r²SCAN+U predicts that KNiF6 (No. 166) has a net magnetic moment μ of 0.6 μ_B/atom. DFT (r2SCAN) predicts that Ni3GeAs5 (No. 31) has a net magnetic moment μ of 0.0 μ_B/atom. r²SCAN+D4 predicts that WIrGa (F-43m) has a net magnetic moment μ of 0.0 μ_B/atom. HSE06+D3 predicts that CrAt3 (No. 148) has a net magnetic moment μ of 0.8 μ_B/atom. DFT (r2SCAN) predicts that FeCoRh3Sn (No. 139) has a net magnetic moment μ of 1.2 μ_B/atom. DFT-PBE predicts that Cr3CoPt4 (No. 123) has a net magnetic moment μ of 0.0 μ_B/atom. r²SCAN+rVV10 predicts that TlAgHgTe2 (No. 62) has a net magnetic moment μ of 0.0 μ_B/atom. r²SCAN+rVV10 predicts that CsVCl2F (No. 63) has a net magnetic moment μ of 0.0 μ_B/atom.